DFT results

- Bi1 Pb3 Pt1 [#136]: r2SCAN+rVV10 D_calc 12.60 g cm⁻³, E_hull (compound itself excluded from the hull) 4 meV atom⁻¹, cohesion energy 3.75 eV/atom, electronic density of states at the Fermi level N(E_F) 0.39 per eV per atom
- orthorhombic LaScO₃ [#62]: derived from the RPA on formation and cohesion (on PBEsol's orbitals) ΔE_f per O atom (RPA) -6.27 eV
- Bi1 K1 Li2 [#194]: DFT-HSE06 calculated energy band gap 0.61 eV
- C1 S1 U3 [#63]: DFT-r2SCAN volume 18.3 Å^3/atom
- Bi1 Cs1 Te4 [#125]: DFT-HSE06 calculated smallest valence-to-conduction band separation at the same k-point 0.67 eV
- ordered Zr₀.₇₅Ti₀.₂₅Co [#229]: DFT-r2SCAN volume 15.8 Å^3/atom
- NbCoNi [Imma]: DFT-r2SCAN volume 12.9 Å^3/atom
- Fe2 Sb2 Ti1 Zr1 [#115], double counting: fixed, kelvin: 600: PBEsol+DMFT at 600 K with a fixed double counting, paramagnetic paramagnetic DMFT band gap 0.0 eV, DMFT quasiparticle mass enhancement m*/m_b 2.2, Sommerfeld coefficient γ per formula unit from DMFT 66.4 mJ/(mol K²), largest long-time local moment (z component, paramagnetic DMFT) 1.0 Bohr magnetons, largest instantaneous local magnetic moment along one axis from DMFT 1.88 Bohr magnetons